Simulation summary

KUS2 [R-3m]; r2SCANh; net moment 0.8 μB/atom